{"formula": "CoGa4", "sg": "R-3m", "case": "(11-26) surface, no spin", "xc": "DFT (r2SCAN)", "surface energy γ [J/m²]": 1.10}
{"formula": "LiHgTaS4", "sg": "I-4", "case": "(101) surface", "xc": "r2SCAN+rVV10", "surface energy γ [J/m²]": 0.36}
{"formula": "AlMo₃O₈", "sg": "P1̄", "case": "(11̄0) surface", "xc": "DFT (r2SCAN)", "surface energy γ [J/m²]": 1.56}
{"formula": "Ti2Ta2O9", "sg": "C2/m", "case": "(10-1) surface", "xc": "DFT (r2SCAN)", "surface energy γ [J/m²]": 0.78}
{"formula": "TaP", "sg": "I4₁md", "case": "(103) surface", "xc": "DFT (r2SCAN)", "surface energy γ [J/m²]": 2.51}
{"formula": "La₂MoO₆", "sg": "I4̄2m", "case": "(102) surface", "xc": "DFT (r2SCAN)", "surface energy γ [J/m²]": 0.66}
{"formula": "CsTl₃Sn₄TeS₅", "sg": "P2₁", "case": "(221̄) surface", "xc": "r2SCAN+rVV10", "surface energy γ [J/m²]": 0.30}
{"formula": "Li₂Ti₃Pd₂AuIn₃", "sg": "P3m1", "case": "(112̄0) surface", "xc": "DFT (r2SCAN)", "surface energy γ [J/m²]": 1.46}
{"formula": "La₂In₂BiSb₃", "sg": "Pm", "case": "(102̄) surface", "xc": "r2SCAN+rVV10", "surface energy γ [J/m²]": 0.78}
{"formula": "ordered TlGa₀.₅Al₀.₅Te₂", "sg": "I4̄2m", "case": "(321) surface", "xc": "DFT (r2SCAN)", "surface energy γ [J/m²]": 0.24}
{"formula": "ε-Ag3Sn", "sg": "Pmmn", "case": "(021) surface", "xc": "DFT (r2SCAN)", "surface energy γ [J/m²]": 0.70}
{"formula": "HgGaAlSiAs4", "sg": "P222", "case": "(021) surface", "xc": "DFT (r2SCAN)", "surface energy γ [J/m²]": 0.66}
{"formula": "CoSbTe", "sg": "P213", "case": "(100) surface, no spin", "xc": "DFT (r2SCAN)", "surface energy γ [J/m²]": 0.79}
{"formula": "Ba₂Si₃O₆(TeO₃)₂", "sg": "P2₁3", "case": "(110) surface", "xc": "DFT (r2SCAN)", "remark": "perhaps lowered by a distortion", "surface energy γ [J/m²]": 0.76}
{"formula": "Sr3AgHClF3", "sg": "Imm2", "case": "(107) surface", "xc": "DFT (r2SCAN)", "remark": "may be polar", "surface energy γ [J/m²]": 0.43}
{"formula": "PtVB₅As₂P₄O₂₆", "sg": "P2", "case": "(171̄) surface", "xc": "DFT (r2SCAN)", "remark": "may be polar", "surface energy γ [J/m²]": 0.93}
{"formula": "Ba₂MgO₃", "sg": "C2/c", "case": "(010) surface", "xc": "DFT (r2SCAN)", "surface energy γ [J/m²]": 0.61}
{"formula": "NF3", "sg": "Fd-3", "case": "(311) surface", "xc": "r2SCAN+rVV10", "surface energy γ [J/m²]": 0.03}
{"formula": "Zr4Ni4GaGe2As", "sg": "I-42m", "case": "(102) surface, no spin", "xc": "DFT (r2SCAN)", "surface energy γ [J/m²]": 2.17}
{"formula": "InNb4O5F", "sg": "P4/mmm", "case": "(001) surface", "xc": "DFT (r2SCAN)", "surface energy γ [J/m²]": 0.41}
{"formula": "Se₅S", "sg": "P2/c", "case": "(010) surface", "xc": "r2SCAN+rVV10", "surface energy γ [J/m²]": 0.16}
{"formula": "MgTiB₄", "sg": "P6/mmm", "case": "(0001) surface", "xc": "DFT (r2SCAN)", "surface energy γ [J/m²]": 1.94}
{"formula": "BeCdAs₄", "sg": "Pc", "case": "(111) surface", "xc": "r2SCAN+rVV10", "remark": "may be polar", "surface energy γ [J/m²]": 0.74}
{"formula": "DyPtAl", "sg": "Pnma", "case": "(101) surface", "xc": "DFT (r2SCAN)", "surface energy γ [J/m²]": 1.36}
{"formula": "MgSi₅P₂", "sg": "P4̄m2", "case": "(112) surface", "xc": "r2SCAN+rVV10", "surface energy γ [J/m²]": 1.27}
{"formula": "HfZrSb", "sg": "Pnma", "case": "(102) surface", "xc": "DFT (r2SCAN)", "surface energy γ [J/m²]": 1.60}
{"formula": "Na₂TiF₆", "sg": "R3", "case": "(101̄4) surface", "xc": "DFT (r2SCAN)", "surface energy γ [J/m²]": 0.33}
{"formula": "NaCoPtO₄", "sg": "Imma", "case": "(121) surface, ISPIN = 1", "xc": "DFT (r2SCAN)", "remark": "may be polar", "surface energy γ [J/m²]": 1.44}
{"formula": "TiWRu₄ZnSn", "sg": "P4/mmm", "case": "(112) surface", "xc": "DFT (r2SCAN)", "surface energy γ [J/m²]": 2.31}
{"formula": "TlBaLaSc₂Se₂S₄", "sg": "Cc", "case": "(221̄) surface", "xc": "DFT (r2SCAN)", "surface energy γ [J/m²]": 0.51}
{"formula": "Mo4TcGeB2", "sg": "I4/mcm", "case": "(213) surface", "xc": "DFT (r2SCAN)", "surface energy γ [J/m²]": 2.54}
{"formula": "AgTaO₃", "sg": "R3̄c", "case": "(022̄1) surface", "xc": "DFT (r2SCAN)", "surface energy γ [J/m²]": 0.99}